{"formula": "BiMg₂SbO₆", "sg": "R3", "xc": "r2SCAN", "n (E ⊥ c)": 2.106, "refractive index for light polarized along the c axis": 2.108}
{"formula": "CaZnOSe", "sg": "P6₃mc", "xc": "r2SCAN", "n (E ⊥ c)": 2.276, "refractive index for light polarized along the c axis": 2.078}